When tetrakis(dimethylamido)hafnium adsorbed on a full inhibitor layer of butyltrihydroxysilane (bound by Si(nBu)(OH)3 + OH* → SiC4H11O3* + H2O; 4.2 per nm²), less one molecule per cell, on amorphous HfO2 with 6.7 OH per nm² (1.19 nm² cell) is calculated with transition-state theory on r2SCAN+rVV10 (remark: not checked against measurements; one patch of a glass that a learned potential made; the reference layer relaxed to a lower form; with estimated vibrations), the Ea(molecular desorption, 250 °C) in the Arrhenius rate law is 0.87 eV, the log10 of the pre-exponential factor for molecular desorption in s⁻¹ at 250 °C is 19.1, the log10 k_des (k_des in s⁻¹) for desorption of the intact molecule at 150 °C is 8.7, the log10 k_des (k_des in s⁻¹) for desorption of the intact molecule at 250 °C is 10.7 and the log10 k_des (k_des in s⁻¹) for desorption of the intact molecule at 350 °C is 12.0.